Calculated properties

When SrLu2HfO6 (R-3) (on the lattice of SrLa2HfO6) is calculated with MACE-MPA-0+D3(BJ) (machine-learned potential), the bulk modulus is 80 GPa.